PdCuGa2 (space group P4/mmm) by DFT (PBEsol) -> lowest optical phonon at the zone centre (negative if imaginary) 74.77 cm⁻¹
tetragonal Cd$_3$SSe$_2$ (space group I$\bar{4}$m2) by PET-OMat-S (machine-learned potential) -> formation energy -0.6 eV/atom
tetragonal CuAgCoBr$_4$ (space group I$\bar{4}$) by hybrid DFT (HSE06) -> largest spin moment on one atom 2.657 μB
rhombohedral KRhSe$_2$ (space group R3m) by DFT (r2SCAN) -> mean electron effective mass 0.36 m_e